{"compound": "Hf1 S8 Sn3", "space_group": "P-3m1, #164", "method": "LDA", "remark": "doubtful: it includes the strain energy of another functional's geometry", "energy of mixing ΔE_mix (reference states: HfS2 and SnS2, both in space group P-3m1) [meV per atom]": 55.84}